Task: estimate the RPBE//rev-vdW-DF2 result for the reaction CH2NH2* → CH2* + NH2* on Si-terminated Mo5Si3(110) (remark: not checked against measurements).
Answer: reaction energy for separately adsorbed reactants and products -1.03 eV

Q: What does RPBE//rev-vdW-DF2 give for the reaction Si3H8* → SiH3SiH2* + SiH3* on Si-terminated C54-TiSi2(111) precovered with 5.9 I per nm² (1.36 nm² cell) (remark: not checked against measurements; it may split as it lands; the layer rearranges into a higher form than its reference, and a lower one may exist; the surface itself rearranges; the layer has a lower arrangement that the search missed)?
A: The reaction energy for separately adsorbed reactants and products is 0.58 eV.

Task: estimate the optB88-vdW//rev-vdW-DF2 result for the reaction HI* → H* + I* on Rh(111) precovered with 1.9 (MeCp) per nm² (lateral cell area: 1.57 nm²) (remark: not checked against measurements; a bond is so stretched that an adsorbate may be little more than its pieces; includes a transfer of charge that depends on the cell, and is probably overstated).
Answer: reaction energy for separately adsorbed reactants and products -1.86 eV

Task: estimate the RPBE//rev-vdW-DF2 result for the reaction Al(Me-amd)(C2H5)2* → Al(Me-amd)(C2H5)* + C2H5* on Al-terminated NiAl(100) (Me-amd: N,N'-dimethylacetamidinate) (remark: this method puts whole depositions too far uphill; a bond is so stretched that an adsorbate may be little more than its pieces).
Answer: reaction energy for separately adsorbed reactants and products -0.86 eV

Task: estimate the RPBE//rev-vdW-DF2 result for Si2H6* → SiH3SiH2* + H* on Si-terminated HfSi(210) (b < c < a) (remark: not checked against measurements; an adsorbate has partly split).
Answer: reaction energy for separately adsorbed reactants and products -0.15 eV

Task: estimate the r²SCAN+rVV10//rev-vdW-DF2 result for the reaction CH3CNC(CH2)CH2* → CH2C(CH2)NCCH2* + H* on Co/Si-terminated CoSi2(110) (remark: not checked against measurements; the surface itself rearranges).
Answer: reaction energy for separately adsorbed reactants and products 0.06 eV

Q: What does r²SCAN+rVV10//rev-vdW-DF2 give for the reaction SiH2I2* → SiH2I* + I* on Si-terminated MnP-type RhSi(011) (axes b < a < c) precovered with 8.2 I per nm² (lateral cell area: 1.58 nm²) (remark: not checked against measurements; the layer rearranges into a higher form than its reference, and a lower one may exist; an adsorbed state may be short-lived)?
A: The reaction energy for separately adsorbed reactants and products is 2.03 eV.

Q: What does rev-vdW-DF2 give for HCOOH* dissociation into HCO* and OH* on Cl-precovered Ir(111) (7.8 Cl/nm²) (lateral cell area: 1.03 nm²) (remark: not checked against measurements; the layer rearranges into a higher form than its reference, and a lower one may exist; the search may have missed a lower arrangement of the layer)?
A: The reaction energy for separately adsorbed reactants and products is 0.69 eV.

Q: What does RPBE//rev-vdW-DF2 give for dissociation of adsorbed Al(CH3CH(CH2)CH3)(cyclopentadienyl) into adsorbed Al(cyclopentadienyl) and adsorbed CH3CH(CH2)CH3 on the Al-terminated (10-11) surface of Ni2Al3 (remark: this method puts whole depositions too far uphill)?
A: The reaction energy for separately adsorbed reactants and products is -1.03 eV.

Q: What does r²SCAN+rVV10 give for the reaction Hf-O + NH3 → Hf-NH2 + H-O of one molecule with one Hf-O bond in Hf2Si2O5N2 (amorphous) (attack at the Hf of one HfO6 unit, 1.96 Å bond picked for low final-state energy, leaving O shared by 2 Hf with a bridging angle of 147°) (remark: this method missed its lab check on reaction energies; a learned potential made the glass; other bonds change too; the search is unsure in glasses with a metal; the attacked bond doesn't fully break)?
A: The net reaction energy E_rxn (reference: molecule in vacuum and empty glass matrix, negative values favorable) is -1.62 eV.

Task: estimate the r²SCAN+rVV10//rev-vdW-DF2 result for the reaction Hf(MeCp)2* + H* → Hf(MeCp)* + MeCpH* on Hf/N-terminated HfN(100) (MeCpH: 1-methylcyclopentadiene) (remark: this method puts whole depositions too far uphill).
Answer: reaction energy for separately adsorbed reactants and products 0.77 eV

Task: estimate the r²SCAN+rVV10 result for the etch step (*Ge)(*GeH)GeBr2 + Br(g) → (*GeH)GeBr3 + *Ge• (Br• breaking the Ge-Ge back bond; once the site has reacted with 1 HBr) on mono-H-terminated Ge(110), one H per top-layer Ge (A = 1.36 nm² per surface cell) (remark: not checked against measurements; without the halogen atom's spin-orbit coupling).
Answer: reaction energy from the separated reactants to the product -2.41 eV

Task: estimate the RPBE//rev-vdW-DF2 result for Ru(CO)2* dissociation into Ru(CO)* and CO* on the Al/Ru-terminated RuAl(110) surface (remark: this method puts whole depositions too far uphill).
Answer: reaction energy for separately adsorbed reactants and products 0.12 eV

Q: What does optB88-vdW//rev-vdW-DF2 give for SiFI* ⟶ SiF* + I* on the Si-terminated ZrSi2(021) surface (c < a < b) (remark: not checked against measurements)?
A: The reaction energy for separately adsorbed reactants and products is -0.86 eV.

Q: What does rev-vdW-DF2//r²SCAN+rVV10 give for the etch step (*O)Si(CH3)3 + HF(g) + NH3(g) → *OH + NH3(g) + SiF(CH3)3(g) (HF breaking the last Si-O back bond, with NH3 as the proton's relay) on tetragonal α-cristobalite SiO2(101) slab covered by 2.4 OSi(CH3)3 and 2.4 OH per nm² (A = 1.63 nm² per surface cell) (remark: not checked against measurements)?
A: The reaction energy ΔE = E(separated products) − E(separated reactants) is -0.51 eV, the reaction energy from the separated reactants to the adsorbed products, before desorption is -1.53 eV and the energy change on desorption of both gaseous products is 1.02 eV.

Task: estimate the optB88-vdW//rev-vdW-DF2 result for the elementary step Si3H8* → SiH3SiH2SiH2* + H* on the Si termination of NbSi2(10-12) at 6.5 nm⁻² Br precoverage (lateral cell area: 1.53 nm²) (remark: not checked against measurements; the surface itself rearranges; an adsorbed state may be short-lived).
Answer: reaction energy for separately adsorbed reactants and products 0.01 eV

Q: What does r²SCAN+rVV10 give for the reaction Si-H + HBr → Si-Br + H2 of one molecule with one Si-H bond in hydrogenated amorphous silicon carbon nitride (SiCN:H) with 21 at.% H (model composition Si46N32C26H28) (at one 1.49 Å bond picked for a low transition state, with the attacked Si bonded to H at 1.49, N at 1.81, C at 1.94 and C at 2.13 Å, and the leaving H to 1 Si) (remark: this method missed its lab check on reaction energies; the glass is a bond-switching model; this glass's gap and easiest reactions may be those of defects)?
A: The E_products − E_reactants (free molecule and empty glass as reactants, byproduct removed to the gas phase) is -0.80 eV.

Q: What does rev-vdW-DF2 give for the decomposition of adsorbed Mo(NH3)Br to adsorbed MoBr and NH3 over the Mo/N-terminated (001) surface of β-Mo2N (remark: this method puts whole depositions too far uphill; the program warned about an electronic state)?
A: The reaction energy for separately adsorbed reactants and products is -0.02 eV.

Q: What does r²SCAN+rVV10//rev-vdW-DF2 give for CH3NH* dissociation into CH3* and NH* on Pt(111) (remark: not checked against measurements)?
A: The reaction energy for separately adsorbed reactants and products is -0.39 eV.

Task: estimate the RPBE//rev-vdW-DF2 result for the reaction Al(N(CH3)2)2(Cp)* → Al(N(CH3)2)2* + (Cp)* on Al-terminated D023-ZrAl3(110) (remark: this method puts whole depositions too far uphill).
Answer: reaction energy for separately adsorbed reactants and products -0.62 eV

Q: What does r²SCAN+rVV10//rev-vdW-DF2 give for HI* → H* + I* on N(CH3)2-precovered Mo(110) (4.5 N(CH3)2/nm²) (lateral cell area: 1.12 nm²) (remark: not checked against measurements; the layer rearranges into a higher form than its reference, and a lower one may exist)?
A: The reaction energy for separately adsorbed reactants and products is -2.64 eV.

Q: What does PBE0-D3(BJ) on r²SCAN+rVV10 geometries give for the reaction P-O + HBr → P-Br + H-O of one molecule with one P-O bond in B- and P-doped silica glass with B:P:Si = 3:2:14 (simulated as Si28B6P4O75) (at a single 1.58 Å bond chosen to give a low transition state and a low product, with the attacked P bonded to 4 O and the departing O bonded to 1 P and 1 Si at 137° to the bond) (remark: the same calculation in r2SCAN+rVV10 missed its lab check on reaction energies; the glass is a bond-switching model)?
A: The net reaction energy E_rxn (reference: molecule in vacuum and empty glass matrix, negative values favorable) is -0.11 eV.

Q: What does rev-vdW-DF2 on r²SCAN+rVV10 geometries give for the reaction Si-CH3 + CH3OH → Si-OCH3 + CH4 of one molecule with one Si-CH3 bond in porous organosilicate glass (SiCOH) with two methyl groups to three Si (modelled as Si27C18O45H54) (at one 1.84 Å bond picked as typical, with the attacked Si bonded to 3 O and 1 C, and the leaving C to 3 H and 1 Si at angles of 111°, 111° and 111° to the bond) (remark: the same calculation in r2SCAN+rVV10 missed its lab check on reaction energies; the glass is a bond-switching model)?
A: The E_products − E_reactants (free molecule and empty glass as reactants, byproduct removed to the gas phase) is -1.12 eV.

Task: estimate the r²SCAN+rVV10//rev-vdW-DF2 result for the elementary step *SiH3I → *SiH2I + *H over Sc/Si-terminated ScSi(010) (lattice parameters ordered c < a < b) (remark: not checked against measurements; a pose with a barely broken bond is lower; a bond is so stretched that an adsorbate may be little more than its pieces).
Answer: reaction energy for separately adsorbed reactants and products -0.63 eV